DFT results

We ran r²SCAN on Ca₂AgIn₇ (space group P-4m2) and found that its Ag 4d electron count per atom (filled states) is 9.8, its occupied Ag 4d band center relative to the Fermi level is -5.09 eV, its In 5s electron count per atom (filled states) is 1.1, its occupied In 5s band center relative to the Fermi level is -6.08 eV, its In 5p electron count per atom (filled states) is 2.4 and its occupied In 5p band center relative to the Fermi level is -3.08 eV.
When C16H16O2S (space group P-1) is calculated with r²SCAN+rVV10, the C 2p electron count per atom (filled states) is 2.8, the carbon 2p band centre (filled states only, valence band top at zero) is -4.78 eV, the H 1s electron count per atom (filled states) is 0.6, the hydrogen 1s band centre (filled states only, valence band top at zero) is -5.31 eV, the O 2p electron count per atom (filled states) is 4.6 and the oxygen 2p band centre (filled states only, valence band top at zero) is -4.69 eV.
We ran r²SCAN on Er3B5O12 (space group Pmna) and found that its Er 5d electron count per atom (filled states) is 1.2, its erbium 5d band centre (filled states only, valence band top at zero) is -3.15 eV, its B 2p electron count per atom (filled states) is 1.0, its boron 2p band centre (filled states only, valence band top at zero) is -5.43 eV, its O 2p electron count per atom (filled states) is 4.9 and its oxygen 2p band centre (filled states only, valence band top at zero) is -3.09 eV.
We ran r²SCAN on ZrRuSi (space group Pnma) and found that its Zr 4d electron count per atom (filled states) is 3.0, its occupied Zr 4d band center relative to the Fermi level is -2.45 eV, its Ru 4d electron count per atom (filled states) is 7.4, its occupied Ru 4d band center relative to the Fermi level is -2.69 eV, its Si 3p electron count per atom (filled states) is 2.9 and its occupied Si 3p band center relative to the Fermi level is -3.54 eV.
When SrAg₂(CO₃)₂ (space group P-3) is calculated with r²SCAN+rVV10, the Ag 4d electron count per atom (filled states) is 9.9, the silver 4d band centre (filled states only, valence band top at zero) is -1.74 eV, the C 2p electron count per atom (filled states) is 1.4, the carbon 2p band centre (filled states only, valence band top at zero) is -6.65 eV, the O 2p electron count per atom (filled states) is 4.8 and the oxygen 2p band centre (filled states only, valence band top at zero) is -3.76 eV.
We ran r²SCAN on trizinc tellurate (space group P2₁/c) and found that its Zn 3d electron count per atom (filled states) is 9.9, its zinc 3d band centre (filled states only, valence band top at zero) is -4.38 eV, its Te 5s electron count per atom (filled states) is 0.7, its tellurium 5s band centre (filled states only, valence band top at zero) is -9.81 eV, its Te 5p electron count per atom (filled states) is 1.2 and its tellurium 5p band centre (filled states only, valence band top at zero) is -5.65 eV.
We ran r²SCAN+rVV10 on C₈H₁₂BrNO₃ (space group P1) and found that its C 2p electron count per atom (filled states) is 2.7, its carbon 2p band centre (filled states only, valence band top at zero) is -5.30 eV, its H 1s electron count per atom (filled states) is 0.7, its hydrogen 1s band centre (filled states only, valence band top at zero) is -5.31 eV, its O 2p electron count per atom (filled states) is 4.5 and its oxygen 2p band centre (filled states only, valence band top at zero) is -3.43 eV.
When C₁₅H₉NO₂ (space group P-1) is calculated with r²SCAN+rVV10, the C 2p electron count per atom (filled states) is 2.7, the carbon 2p band centre (filled states only, valence band top at zero) is -4.85 eV, the H 1s electron count per atom (filled states) is 0.7, the hydrogen 1s band centre (filled states only, valence band top at zero) is -5.63 eV, the O 2p electron count per atom (filled states) is 4.5 and the oxygen 2p band centre (filled states only, valence band top at zero) is -3.93 eV.
We ran r²SCAN+U on KNa₂CoO₄ (space group I-42m) and found that its K 3p electron count per atom (filled states) is 6.0, its potassium 3p band centre (filled states only, valence band top at zero) is -11.91 eV, its Co 3d electron count per atom (filled states) is 6.7, its cobalt 3d band centre (filled states only, valence band top at zero) is -4.92 eV, its O 2p electron count per atom (filled states) is 5.0 and its oxygen 2p band centre (filled states only, valence band top at zero) is -1.84 eV.
When Cu₂Ag₅Zn₄ (space group C2/m) is calculated with r²SCAN, the Cu 3d electron count per atom (filled states) is 9.8, the occupied Cu 3d band center relative to the Fermi level is -2.96 eV, the Ag 4d electron count per atom (filled states) is 9.9, the occupied Ag 4d band center relative to the Fermi level is -5.07 eV, the Zn 3d electron count per atom (filled states) is 10 and the occupied Zn 3d band center relative to the Fermi level is -7.78 eV.
When Co₂NiRh (space group I-4m2) is calculated with r²SCAN, the Co 3d electron count per atom (filled states) is 7.7, the occupied Co 3d band center relative to the Fermi level is -2.95 eV, the Ni 3d electron count per atom (filled states) is 8.8, the occupied Ni 3d band center relative to the Fermi level is -2.17 eV, the Rh 4d electron count per atom (filled states) is 8.4 and the occupied Rh 4d band center relative to the Fermi level is -3.28 eV.
We ran r²SCAN on LaTaN₃ (space group Cm) and found that its N 2p electron count per atom (filled states) is 3.9 and its nitrogen 2p band centre (filled states only, valence band top at zero) is -2.82 eV.
When MnTi₄S₈ (space group C2/m) is calculated with r²SCAN, the Mn 3d electron count per atom (filled states) is 5.3, the occupied Mn 3d band center relative to the Fermi level is -3.54 eV, the Ti 3d electron count per atom (filled states) is 2.7, the occupied Ti 3d band center relative to the Fermi level is -3.49 eV, the S 3p electron count per atom (filled states) is 4.7 and the occupied S 3p band center relative to the Fermi level is -3.78 eV.
When La2Ga2Si (space group C2/m) is calculated with r²SCAN, the Ga 4p electron count per atom (filled states) is 2.1, the occupied Ga 4p band center relative to the Fermi level is -2.26 eV, the Si 3p electron count per atom (filled states) is 2.8 and the occupied Si 3p band center relative to the Fermi level is -2.95 eV.
When PbNp(PO₄)₂ (space group R-3) is calculated with r²SCAN+U, the Np 5f electron count per atom (filled states) is 3.7, the neptunium 5f band centre (filled states only, valence band top at zero) is -0.73 eV, the P 3p electron count per atom (filled states) is 1.0, the phosphorus 3p band centre (filled states only, valence band top at zero) is -5.44 eV, the O 2p electron count per atom (filled states) is 4.9 and the oxygen 2p band centre (filled states only, valence band top at zero) is -3.12 eV.
When Zr₆PdZn₅ (space group Immm) is calculated with r²SCAN, the Zr 4d electron count per atom (filled states) is 3.4, the occupied Zr 4d band center relative to the Fermi level is -1.80 eV, the Pd 4d electron count per atom (filled states) is 9.2, the occupied Pd 4d band center relative to the Fermi level is -3.67 eV, the Zn 3d electron count per atom (filled states) is 9.9 and the occupied Zn 3d band center relative to the Fermi level is -7.34 eV.
We ran r²SCAN on Li3NbO4 (space group I-43m) and found that its Nb 4d electron count per atom (filled states) is 2.6, its niobium 4d band centre (filled states only, valence band top at zero) is -3.16 eV, its O 2p electron count per atom (filled states) is 5.1 and its oxygen 2p band centre (filled states only, valence band top at zero) is -1.70 eV.
We ran r²SCAN+U on FeMoO4 (space group P2/c) and found that its Fe 3d electron count per atom (filled states) is 6.1, its iron 3d band centre (filled states only, valence band top at zero) is -3.54 eV, its Mo 4d electron count per atom (filled states) is 3.3, its molybdenum 4d band centre (filled states only, valence band top at zero) is -5.85 eV, its O 2p electron count per atom (filled states) is 4.9 and its oxygen 2p band centre (filled states only, valence band top at zero) is -4.35 eV.
When CsCeS₂ (space group R-3m) is calculated with r²SCAN+rVV10, the Cs 5p electron count per atom (filled states) is 6.0, the cesium 5p band centre (filled states only, valence band top at zero) is -9.64 eV, the Ce 5d electron count per atom (filled states) is 1.7, the Ce 4f electron count per atom (filled states) is 1.2, the cerium 4f band centre (filled states only, valence band top at zero) is -0.31 eV and the S 3p electron count per atom (filled states) is 4.9.
When Pb₄Sn₂Sb₂O₁₃ (space group Imm2) is calculated with r²SCAN, the O 2p electron count per atom (filled states) is 5.0 and the oxygen 2p band centre (filled states only, valence band top at zero) is -2.51 eV.
When Tl2Mg(SeO3)2 (space group R-3m) is calculated with r²SCAN, the Tl 6s electron count per atom (filled states) is 1.8, the thallium 6s band centre (filled states only, valence band top at zero) is -3.41 eV, the Tl 6p electron count per atom (filled states) is 0.7, the thallium 6p band centre (filled states only, valence band top at zero) is -3.51 eV, the Se 4p electron count per atom (filled states) is 2.1 and the selenium 4p band centre (filled states only, valence band top at zero) is -5.32 eV.
We ran r²SCAN on NaAgGaF6 (space group P42nm) and found that its Ag 4d electron count per atom (filled states) is 9.3, its silver 4d band centre (filled states only, valence band top at zero) is -2.33 eV, its Ga 4s electron count per atom (filled states) is 0.4, its gallium 4s band centre (filled states only, valence band top at zero) is -6.29 eV, its Ga 4p electron count per atom (filled states) is 0.5 and its gallium 4p band centre (filled states only, valence band top at zero) is -4.22 eV.
When GdTa₃O₉ (space group P2₁/m) is calculated with r²SCAN, the Gd 5d electron count per atom (filled states) is 1.1, the gadolinium 5d band centre (filled states only, valence band top at zero) is -2.80 eV, the Gd 4f electron count per atom (filled states) is 7.1, the gadolinium 4f band centre (filled states only, valence band top at zero) is -2.43 eV, the Ta 5d electron count per atom (filled states) is 2.3 and the tantalum 5d band centre (filled states only, valence band top at zero) is -3.53 eV.
When La₂AgGa (space group P4/mmm) is calculated with r²SCAN, the Ga 4s electron count per atom (filled states) is 1.2, the occupied Ga 4s band center relative to the Fermi level is -5.93 eV, the Ga 4p electron count per atom (filled states) is 1.9 and the occupied Ga 4p band center relative to the Fermi level is -1.42 eV.
When LaMg2Bi3 (space group Pmc21) is calculated with r²SCAN+rVV10, the La 5d electron count per atom (filled states) is 2.1, the La 4f electron count per atom (filled states) is 0.2, the occupied La 4f band center relative to the Fermi level is -1.49 eV, the Bi 6s electron count per atom (filled states) is 1.8, the occupied Bi 6s band center relative to the Fermi level is -10.87 eV and the Bi 6p electron count per atom (filled states) is 4.0.
When NH4MnPO4·H2O (space group Pmn21) is calculated with r²SCAN+U+rVV10, the N 2p electron count per atom (filled states) is 4.2, the nitrogen 2p band centre (filled states only, valence band top at zero) is -8.43 eV, the H 1s electron count per atom (filled states) is 0.4, the hydrogen 1s band centre (filled states only, valence band top at zero) is -8.59 eV, the Mn 3d electron count per atom (filled states) is 5.2 and the manganese 3d band centre (filled states only, valence band top at zero) is -2.04 eV.
When CsYCdTe₃ (space group Cmcm) is calculated with r²SCAN+rVV10, the Cs 5p electron count per atom (filled states) is 6.0, the cesium 5p band centre (filled states only, valence band top at zero) is -8.51 eV, the Y 4d electron count per atom (filled states) is 1.9, the Cd 4d electron count per atom (filled states) is 10, the cadmium 4d band centre (filled states only, valence band top at zero) is -8.52 eV and the Te 5s electron count per atom (filled states) is 1.8.
We ran r²SCAN on MgAgGa (space group Pmma) and found that its Ag 4d electron count per atom (filled states) is 9.8, its occupied Ag 4d band center relative to the Fermi level is -5.41 eV, its Ga 4s electron count per atom (filled states) is 1.3, its occupied Ga 4s band center relative to the Fermi level is -6.24 eV, its Ga 4p electron count per atom (filled states) is 2.6 and its occupied Ga 4p band center relative to the Fermi level is -3.55 eV.
We ran r²SCAN on Hf₈Zn₂C₃N₃ (space group P-3m1) and found that its Hf 5d electron count per atom (filled states) is 2.8, its occupied Hf 5d band center relative to the Fermi level is -3.41 eV, its Zn 3d electron count per atom (filled states) is 9.9, its occupied Zn 3d band center relative to the Fermi level is -6.88 eV, its C 2p electron count per atom (filled states) is 3.4 and its occupied C 2p band center relative to the Fermi level is -3.37 eV.
We ran r²SCAN on BaLaNi₄Si₂ (space group P-6m2) and found that its Ba 5p electron count per atom (filled states) is 6.0, its occupied Ba 5p band center relative to the Fermi level is -13.87 eV, its La 5d electron count per atom (filled states) is 2.1, its occupied La 5d band center relative to the Fermi level is -2.53 eV, its La 4f electron count per atom (filled states) is 0.2 and its occupied La 4f band center relative to the Fermi level is -1.83 eV.
We ran r²SCAN on Au2GeBi2 (space group P-1) and found that its Au 5d electron count per atom (filled states) is 9.6, its occupied Au 5d band center relative to the Fermi level is -4.86 eV, its Ge 4s electron count per atom (filled states) is 1.7, its occupied Ge 4s band center relative to the Fermi level is -8.22 eV, its Ge 4p electron count per atom (filled states) is 2.6 and its occupied Ge 4p band center relative to the Fermi level is -3.70 eV.
We ran r²SCAN+U on Sr₄Ti₃VO₁₂ (space group I4/mmm) and found that its Ti 3d electron count per atom (filled states) is 1.9, its titanium 3d band centre (filled states only, valence band top at zero) is -4.53 eV, its V 3d electron count per atom (filled states) is 2.9, its vanadium 3d band centre (filled states only, valence band top at zero) is -3.82 eV, its O 2p electron count per atom (filled states) is 5.1 and its oxygen 2p band centre (filled states only, valence band top at zero) is -3.47 eV.